DFT results

Crystal; Case; Theory; Remark; Hafnium-177 hyperfine interaction tensor eigenvalue closest to zero [MHz]; ¹⁷⁷Hf HFC principal value Aii (second largest in magnitude) [MHz]; Largest-magnitude principal value of the ¹⁷⁷Hf hyperfine tensor [MHz]
monoclinic HfO2; Ba-Nb pair (BaHf–NbHf), charge -2, spin 1/2, about C1 symmetry, nucleus: Hf with 7 O at 2.05 to 2.23 Å, 3.37 Å from the atom with the most spin; HSE06; "hardly checked against measurements for such a metal; the isotropic part lacks core polarization"; 15.2; 15.8; 16.5